DFT results

| formula | symmetry | functional | result |
|---|---|---|---|
| Cd<sub>3</sub>ZnSTeSe<sub>2</sub> | Amm2 | DFT-HSE06 | volume per atom 28.0 Å³ per atom |
| Ag<sub>4</sub>CuIn | Cm | DFT-r2SCAN | length of lattice vector a 14.57 Å; cell parameter along the b axis 3.005 Å; unit-cell parameter c 10.06 Å |